{"compound": "Mg3CdSb8", "space_group": "C222", "method": "r2SCAN+rVV10", "bulk modulus [GPa]": 35}
{"compound": "La5Ir2B6", "space_group": "R-3m", "method": "r2SCAN", "bulk modulus [GPa]": 87}
{"compound": "tantalum carbide (TaC)", "space_group": "R-3m", "measured": "TaC (Fm-3m): bulk modulus 330 GPa (298 K, isothermal)", "method": "r2SCAN", "bulk modulus [GPa]": 324}
{"compound": "K2H", "space_group": "P-3m1", "method": "r2SCAN", "bulk modulus [GPa]": 8}
{"compound": "NaTiPdAgBi2", "space_group": "I2_12_12_1", "method": "r2SCAN", "bulk modulus [GPa]": 68}
{"compound": "ScHfAu4", "space_group": "C2/m", "method": "PBEsol", "bulk modulus [GPa]": 159}
{"compound": "MnOsAl4", "space_group": "P4/mmm", "method": "r2SCAN", "bulk modulus [GPa]": 152}
{"compound": "LuMo2O6", "space_group": "Pna21", "method": "r2SCAN+U", "bulk modulus [GPa]": 187}
{"compound": "CuBe2BS4", "space_group": "I-4", "method": "r2SCAN", "bulk modulus [GPa]": 109}
{"compound": "Y3Pd7Au2", "space_group": "Cmmm", "method": "r2SCAN", "bulk modulus [GPa]": 137}
{"compound": "BeAl2SiO6", "space_group": "P21/c", "method": "r2SCAN", "bulk modulus [GPa]": 216}
{"compound": "Cs2PbGe", "space_group": "I-42d", "method": "r2SCAN", "bulk modulus [GPa]": 12}
{"compound": "beryllium nitride (Be3N2)", "space_group": "R3m", "method": "r2SCAN+rVV10", "bulk modulus [GPa]": 223}
{"compound": "Li3Cu2Zn4", "space_group": "P-3m1", "method": "r2SCAN", "bulk modulus [GPa]": 73}
{"compound": "CsCuPTeSe2", "space_group": "P2_1/c", "method": "r2SCAN", "bulk modulus [GPa]": 14}
{"compound": "TiWGe2Si2", "space_group": "F222", "method": "PBEsol", "bulk modulus [GPa]": 169}
{"compound": "Ba2SiAs4", "space_group": "I-42d", "method": "r2SCAN", "bulk modulus [GPa]": 45}
{"compound": "CdZnSbAs", "space_group": "P2_1/c", "method": "r2SCAN", "bulk modulus [GPa]": 56}
{"compound": "Sc2Mg12N3", "space_group": "R-3m", "method": "PBEsol", "bulk modulus [GPa]": 56}
{"compound": "K2Sn2O3", "space_group": "Pmmn", "method": "r2SCAN+rVV10", "bulk modulus [GPa]": 31}
{"compound": "Ra2BaCoO4(O2)", "space_group": "P-1", "method": "r2SCAN+U", "bulk modulus [GPa]": 54}
{"compound": "MgCu3", "space_group": "P6_3/mmc", "method": "r2SCAN", "bulk modulus [GPa]": 108}
{"compound": "LiCu", "space_group": "R-3m", "method": "r2SCAN", "bulk modulus [GPa]": 54}
{"compound": "Ni3Ga3Si4", "space_group": "Im-3m", "method": "r2SCAN", "bulk modulus [GPa]": 143}
{"compound": "TbNbO4", "space_group": "I41/amd", "method": "r2SCAN", "bulk modulus [GPa]": 139}
{"compound": "GeSiO4", "space_group": "C2221", "method": "r2SCAN", "bulk modulus [GPa]": 19}
{"compound": "ordered Ge0.5Si2.5As2", "space_group": "C2/m", "method": "r2SCAN", "bulk modulus [GPa]": 35}
{"compound": "Sc2SeS2", "space_group": "Immm", "method": "r2SCAN+rVV10", "bulk modulus [GPa]": 62}
{"compound": "RbAsP2O7", "space_group": "C2", "method": "r2SCAN", "bulk modulus [GPa]": 34}
{"compound": "Cs4Hf3O7(O2)", "space_group": "P-1", "method": "r2SCAN", "bulk modulus [GPa]": 43}
{"compound": "potassium auride (KAu)", "space_group": "P6_3/mmc", "method": "r2SCAN+rVV10", "bulk modulus [GPa]": 26}
{"compound": "SrGe3Si4", "space_group": "Cm", "method": "r2SCAN", "bulk modulus [GPa]": 64}